First-principles data

| Formula | System | Method | Remark | Result |
|---|---|---|---|---|
| am-Ga₂O₃ | Ga atom (bonded to 4 O; 3.74 Å from the defect) at interstitial H (charge -1; as H on metal; nearest metals Ga at 1.5 Å, Ga at 2.4 Å, Ga at 3.1 Å, Ga at 3.2 Å and Ga at 3.3 Å) | HSE06 on r²SCAN geometries | such values missed their lab check; a learned potential made the glass; usually not the lowest form at this charge | ⁷¹Ga quadrupolar coupling constant C_Q 22.0 MHz |
| S at a subsurface interstitial site of Si-terminated tetragonal WSi₂(112) | 1.2 S nm⁻², minimum-energy subsurface site no deeper than 2.15 Å | rev-vdW-DF2 | metastable, as a structure with a displaced host atom lies over 1 eV lower | vertical offset of S above the highest atoms of the clean substrate -1.91 Å; closest sulfur–silicon contact distance 2.18 Å; closest sulfur–tungsten contact distance 2.25 Å; Bader effective charge of S -1.40 e |